## F/a-Al2O3 at 7.2 F atoms nm⁻², C atom (bonded to 3 H and C) of intact adsorbed Pt(MeCp)Me3, 0.90 nm⁻² coverage
HSE06 ΔSCF on r²SCAN+rVV10 geometries results
remark: not checked against measurements; one small patch, and a learned potential made the glass; the surface is metastable, as it has a lower form
core-level C 1s binding-energy shift (relative to C bonded to 3 H and C in gaseous Pt(MeCp)Me3): 0.19 eV

## bare Ir(111) slab, C atom (bonded to 3 H and C; one of 9 alike) of intact adsorbed Ta(NtBu)(NEt2)3, 0.63 nm⁻² coverage
r²SCAN ΔSCF on r²SCAN+rVV10 geometries results
remark: not checked against measurements; a charge-transfer final state, so the main line may lie higher
core-level C 1s binding-energy shift (relative to C bonded to 3 H and C in gaseous Ta(NtBu)(NEt2)3, a mean over 9 such atoms, after adding the adsorbate-free surface's work function): 0.39 eV
final-state (screening) part of the C 1s shift (relative to C bonded to 3 H and C in gaseous Ta(NtBu)(NEt2)3, a mean over 9 such atoms, after adding the adsorbate-free surface's work function): -1.61 eV

## bare Ge(100), with buckled dimers (p(2×2)), C atom (bonded to H, 2 C and Mg; C-C 1.42 Å, C-Mg 2.33 Å; one of 5 alike) of intact adsorbed MgCp2, coverage 0.78 per nm²
PBEsol ΔSCF on r²SCAN+rVV10 geometries results
remark: not checked against measurements; partly dissociated, with a bond stretched by over 18%
ΔE_B(C 1s) relative to C bound to H, 2 C and Mg in the free Mg(C5H5)2 molecule: -0.83 eV

## fluorinated monoclinic HfO2(001) surface with 7.6 bridging F atoms per nm², C atom (bonded to 4 F) of intact adsorbed CF4, 0.95 nm⁻² coverage
r²SCAN ΔSCF on r²SCAN+rVV10 geometries results
remark: not checked against measurements; one of several forms of this termination; the surface is metastable, as it has a lower form
C 1s CLS relative to C coordinated to 4 F in an isolated CF4 molecule: -0.32 eV
initial-state component of the C 1s binding energy shift with respect to C coordinated by 4 F atoms in gaseous CF4: 0.90 eV
screening term in ΔE_B(C 1s) relative to C bound to 4 F in CF4(g): -1.22 eV